DFT results

Crystal; Symmetry; Case; Method; Defect formation energy at the valence band maximum (q = +1) [eV]; Defect formation energy at the valence band maximum (q = -1) [eV]
LiPrO2; P21/c, No. 14; H interstitial, in the growth limit that most favours this defect; r²SCAN with HSE06 band edges; -1.62; 4.89